With hybrid DFT (HSE06), we obtain for BaTi(PO₄)₂ (space group C2/m, #12) a calculated E_g^dir of 4.49 eV.
With DFT (r2SCAN), we obtain for the Ca₆VO₈ (210) surface (space group Fm3̄m, #225) a specific surface energy of 1.1 J m⁻².
With DFT (r2SCAN), we obtain for Y2GaP (space group Cmcm) a density of 4.90 g cm⁻³, an energy above the lowest-energy combination of other phases of 12 meV/atom, a cohesive energy of 4.92 eV/atom and a DOS(E_F) of 0.41 per eV per atom.
Calculations on ZnInPS (space group R3m, #160) with DFT (r2SCAN) yield a volume of 23 Å3/atom.
With r²SCAN+rVV10, we obtain for BaLu₂O₄ (space group Pnma, #62) a density of 8.92 g cm⁻³, an energy above the lowest-energy combination of other phases of -9 meV/atom and a cohesive energy of 6.91 eV/atom.
With r²SCAN+rVV10, we obtain for YAsS₄ (space group P1̄, #2) (remark: the crystal is unstable) a reaction energy for loss of solid sulfur of -0.80 eV per S atom.
With hybrid DFT (HSE06), we obtain for PbNbF₆ (space group C2/m, #12) a calculated bandgap energy of 2.1 eV.
Calculations on K₂Cu(CO₃)₂ (space group Fdd2, #43) with r²SCAN+U yield an energy by which the lowest altermagnetic ordering is favored over its best non-AM competitor of -2.8 meV per magnetic atom.